Calculated properties

face-centered cubic gold
functional: PBEsol
density of states within about 0.2 eV of the Fermi energy: 0.283 states/eV per atom
mean Fermi velocity ⟨vF⟩: 13.42 10⁵ m/s

1T-niobium diselenide, strained +4.5% in shear between [0001] and [112̄0]
functional: LDA
density of states within about 0.2 eV of the Fermi energy: 0.609 states/eV per atom
mean Fermi velocity ⟨vF⟩: 4.537 10⁵ m/s